{"compound": "Pr2CdSi2(301) surface", "space_group": "P4/mbm", "method": "DFT-r2SCAN", "E_surf [J/m²]": 1.17}
{"compound": "Ag2HgSiSe4(102) surface", "space_group": "I-42m", "method": "r²SCAN+rVV10", "E_surf [J/m²]": 0.42}
{"compound": "In3AsS2(013) surface", "space_group": "Immm", "system": "same facet, different termination", "method": "DFT-r2SCAN", "E_surf [J/m²]": 0.43}
{"compound": "LaHf3N5(131) surface", "space_group": "Cmcm", "method": "DFT-r2SCAN", "E_surf [J/m²]": 1.48}
{"compound": "KAg(0001) surface", "space_group": "R-3m", "method": "r²SCAN+rVV10", "E_surf [J/m²]": 0.11}
{"compound": "Zr2Ga3(311) surface", "space_group": "Fdd2", "method": "r²SCAN+rVV10", "E_surf [J/m²]": 2.01}
{"compound": "Gd7LuGa8O24(120) surface", "space_group": "Cm", "method": "DFT-r2SCAN", "E_surf [J/m²]": 1.39}
{"compound": "cubic TiS2", "space_group": "Fd-3m", "system": "(311) surface", "method": "DFT-r2SCAN", "E_surf [J/m²]": 0.59}
{"compound": "Mn2Al2Sb(20-1) surface", "space_group": "C2/m", "method": "DFT-r2SCAN", "remark": "perhaps lowered by a distortion", "E_surf [J/m²]": 0.77}
{"compound": "W11Al4(211) surface", "space_group": "P-1", "method": "DFT-r2SCAN", "E_surf [J/m²]": 2.87}
{"compound": "HfZrAg2Ga2(11-20) surface", "space_group": "P-6m2", "method": "DFT-r2SCAN", "E_surf [J/m²]": 1.62}
{"compound": "LiLuF4(112) surface", "space_group": "I41/a", "method": "DFT-r2SCAN", "E_surf [J/m²]": 0.65}
{"compound": "rock salt ScP(100) surface", "space_group": "Fm-3m", "method": "DFT-r2SCAN", "E_surf [J/m²]": 0.84}
{"compound": "L12 ZrIr3", "space_group": "Pm-3m", "system": "(211) surface", "method": "DFT-r2SCAN", "E_surf [J/m²]": 2.95}
{"compound": "Pd7B3(10-10) surface", "space_group": "P63mc", "method": "DFT-PBEsol", "E_surf [J/m²]": 1.79}
{"compound": "BaTeO4", "space_group": "P21/c", "system": "(11-1) surface", "method": "DFT-r2SCAN", "E_surf [J/m²]": 0.58}
{"compound": "Sr3B6O11F2(001) surface", "space_group": "P21", "method": "DFT-r2SCAN", "E_surf [J/m²]": 0.85}
{"compound": "MgGeP2(110) surface", "space_group": "I-42d", "method": "DFT-r2SCAN", "E_surf [J/m²]": 0.82}
{"compound": "Sb4TeS2(01-15) surface", "space_group": "R-3m", "method": "r²SCAN+D4", "remark": "perhaps lowered by a distortion", "E_surf [J/m²]": 0.31}
{"compound": "MgHgCd2Se4(101) surface", "space_group": "I-42m", "method": "DFT-r2SCAN", "E_surf [J/m²]": 0.48}
{"compound": "La3Mg2(110) surface", "space_group": "I4/mmm", "method": "r²SCAN+rVV10", "E_surf [J/m²]": 0.89}
{"compound": "NiIn2O4", "space_group": "Imma", "system": "(100) surface", "method": "DFT-r2SCAN", "E_surf [J/m²]": 1.40}
{"compound": "Pt3Sb(114) surface", "space_group": "I4/mmm", "method": "DFT-r2SCAN", "E_surf [J/m²]": 1.24}
{"compound": "TmPt3Ga2", "space_group": "P63/mmc", "system": "(10-12) surface", "method": "DFT-r2SCAN", "E_surf [J/m²]": 1.52}
{"compound": "Zr5Sb3P(0001) surface", "space_group": "P63/mcm", "method": "DFT-r2SCAN", "E_surf [J/m²]": 1.24}
{"compound": "Sr2SnO4(001) surface", "space_group": "P42/ncm", "method": "DFT-r2SCAN", "E_surf [J/m²]": 0.84}
{"compound": "Mo3Si4(112) surface", "space_group": "I4/mmm", "method": "DFT-r2SCAN", "E_surf [J/m²]": 2.42}
{"compound": "CaCu3Al2(20-21) surface", "space_group": "P6/mmm", "method": "DFT-r2SCAN", "E_surf [J/m²]": 1.27}
{"compound": "Cu2InAlSe3S(01-1) surface", "space_group": "P1", "method": "DFT-r2SCAN", "E_surf [J/m²]": 0.45}
{"compound": "HfCu2(001) surface", "space_group": "I4/mmm", "method": "DFT-r2SCAN", "E_surf [J/m²]": 2.05}
{"compound": "Ag2MgSiSe3S(11-1) surface", "space_group": "Cm", "method": "DFT-r2SCAN", "remark": "perhaps lowered by a distortion", "E_surf [J/m²]": 0.39}
{"compound": "CaZnPb(10-13) surface", "space_group": "P63mc", "method": "DFT-r2SCAN", "E_surf [J/m²]": 0.79}